yttrium zirconate pyrochlore, neutral missing yttrium atom (VY), calculated in a cell of 44 atoms
functional: r²SCAN
net spin moment of the cell: 3 μB
largest spin moment on one atom: 0.211 μB

layered lithium cobaltate in R-3m, rhombohedral, neutral missing lithium atom (VLi), calculated in a cell of 28 atoms
functional: vdW-DF-C09
net spin moment of the cell: 0.985 μB
largest spin moment on one atom: 0.124 μB

NaKCl<sub>2</sub> in P4/mmm, tetragonal, selenium at the chlorine position (SeCl) (next to 2 K and 4 Na), substituted fraction x = 1/16
functional: GGA-PBE
net spin moment of the cell: 0.998 μB
largest spin moment on one atom: 0.511 μB

In<sub>6</sub>Te<sub>3</sub>Se<sub>2</sub>S in P3m1, trigonal, lead at the indium position (PbIn) (site 2 of 6), substituted fraction x = 1/24
functional: PBE+D3(BJ)
remark: doubtful: the moment doesn't fit the electron count, so bands are partly filled on this k-mesh
net spin moment of the cell: 0.556 μB
largest spin moment on one atom: 0.076 μB

NaLiCr<sub>2</sub>O<sub>4</sub> in P-1, triclinic, neutral hydrogen at an interstitial site (H<sub>i</sub>), calculated in a cell of 32 atoms
functional: GGA-PBE
net spin moment of the cell: 1 μB
largest spin moment on one atom: 2.697 μB

Al<sub>2</sub>PAs in R3m, rhombohedral, neutral antisite aluminum on the arsenic sublattice (AlAs), biaxial ε<sub>∥</sub> = +1.2% in (0001) ({111} in cubic indices), 28 atoms/cell
functional: DFT-LDA
net spin moment of the cell: 1.934 μB
largest spin moment on one atom: 0.629 μB

phenacite-type germanium(IV) nitride, sulfur at the nitrogen position (SN) (site 1 of 2), substituted fraction x = 1/16
functional: rev-vdW-DF2
remark: doubtful
net spin moment of the cell: 0.001 μB
largest spin moment on one atom: 0.000 μB

LaY<sub>2</sub>AlO<sub>6</sub> in R3, rhombohedral, nitrogen at the oxygen position (NO) (next to 1 Al, 1 La and 2 Y), with 16.7% nitrogen
functional: WC
net spin moment of the cell: 1 μB
largest spin moment on one atom: 0.256 μB

silicon dioxide in P6<sub>3</sub>22, hexagonal, neutral lithium at an interstitial site (Li<sub>i</sub>), calculated in a cell of 36 atoms
functional: GGA-PBEsol
remark: doubtful
net spin moment of the cell: 0.272 μB
largest spin moment on one atom: 0.016 μB

silver cobaltite in P6<sub>3</sub>/mmc, hexagonal, zinc at the cobalt position (ZnCo), with 25% zinc
functional: GGA-PBE
remark: doubtful
net spin moment of the cell: 0.176 μB
largest spin moment on one atom: 0.065 μB

Fe2VN3 in P3m1, Mn substituting for V, 1 in 4
functional: DFT-LDA
remark: doubtful
net spin moment of the cell: 1.17 μB

In2ScN3 in Cmc21, neutral In vacancy (site 1 of 2), 24-atom cell
functional: r²SCAN
net spin moment of the cell: 3 μB
largest spin moment on one atom: 0.693 μB

PbSi<sub>3</sub>C<sub>4</sub> in Pmm2, orthorhombic, neutral missing lead atom (VPb), calculated in a cell of 32 atoms
functional: GGA-PBEsol
remark: doubtful: the moment doesn't fit the electron count, so bands are partly filled on this k-mesh
net spin moment of the cell: 1.11 μB
largest spin moment on one atom: 0.183 μB

Ba<sub>2</sub>BiTaO<sub>6</sub> in Pm, monoclinic, neutral hydrogen at an interstitial site (H<sub>i</sub>), calculated in a cell of 30 atoms
functional: rev-vdW-DF2
remark: doubtful: the moment doesn't fit the electron count, so bands are partly filled on this k-mesh
net spin moment of the cell: 0.666 μB
largest spin moment on one atom: 0.142 μB

Lu<sub>2</sub>TaNbO<sub>8</sub> in P2, monoclinic, phosphorus at the oxygen position (PO) (site 2 of 4), substituted fraction x = 1/16
functional: GGA-PBE
net spin moment of the cell: 1 μB
largest spin moment on one atom: 0.375 μB

GeSi<sub>3</sub> in P3m1, trigonal, aluminum at the silicon position (AlSi) (site 8 of 9), substituted fraction x = 1/36
functional: r²SCAN
remark: doubtful
net spin moment of the cell: 0.235 μB
largest spin moment on one atom: 0.014 μB

S in P3121, Sb substituting for S, 1 in 27
functional: AM05
net spin moment of the cell: 1 μB
largest spin moment on one atom: 0.723 μB

InGa<sub>4</sub>AlP<sub>6</sub> in P3m1, trigonal, neutral missing gallium atom (VGa) (site 2 of 4), calculated in a cell of 36 atoms
functional: DFT-LDA
remark: doubtful: the moment doesn't fit the electron count, so bands are partly filled on this k-mesh
net spin moment of the cell: 0.893 μB
largest spin moment on one atom: 0.190 μB

antimony tritelluride, neutral antisite tellurium on the antimony sublattice (TeSb) in a sheet, calculated in a cell of 35 atoms
functional: revPBE
remark: doubtful
net spin moment of the cell: 0.474 μB
largest spin moment on one atom: 0.060 μB

AlBN<sub>2</sub> in Pm, monoclinic, neutral native nitrogen interstitial (N<sub>i</sub>), calculated in a cell of 32 atoms
functional: DFT-LDA
net spin moment of the cell: 1 μB
largest spin moment on one atom: 0.174 μB

RuAl<sub>2</sub> in I4/mmm, tetragonal, silver at the ruthenium position (AgRu), (001)-oriented, in-plane biaxial strain of -0.5%, 1 of 9 sites doped
functional: GGA-PBE
remark: doubtful
net spin moment of the cell: 0.000 μB
largest spin moment on one atom: 0.000 μB

Mg<sub>3</sub>ZnO<sub>4</sub> in R-3m, rhombohedral, fluorine at the oxygen position (FO) (next to 3 Mg and 3 Zn), substituted fraction x = 1/16
functional: GGA-PBEsol
remark: doubtful
net spin moment of the cell: 0.114 μB
largest spin moment on one atom: 0.007 μB

GeBi<sub>2</sub>Te<sub>4</sub>, cadmium at the bismuth position (CdBi) in a sheet, biaxial ε<sub>∥</sub> = +1%, doping level 1 in 8
functional: r²SCAN
remark: doubtful
net spin moment of the cell: 1 μB

Zn2SSe in R3m, Sb substituting for Zn (next to 3 S and 1 Se), 1 in 14
functional: PW91
net spin moment of the cell: 1 μB
largest spin moment on one atom: 0.255 μB